Simulation summary

PBEsol run on RuO2 (Pa-3), Y substituting for Ru, 1 in 8 finished: substitution energy = -4.96 eV
SevenNet-l3i5 (machine-learned potential) run on TiNb6Ga (Amm2), Mn substituting for Ti, 1 in 4 finished: substitution energy = 0.70 eV
WC run on ordered In₀.₈₇₅Ga₀.₁₂₅As (I4̄m2, No. 119), Sn atom occupying an In lattice site (site 3 of 3), 1 out of 14 (remark: doubtful: it includes the strain energy of another functional's geometry) finished: substitution energy = 0.74 eV
r2SCAN+rVV10 run on Zn₂SiO₄ (I4̄2d, No. 122), Se atom occupying a Zn lattice site, 1 out of 12 finished: substitution energy = 5.43 eV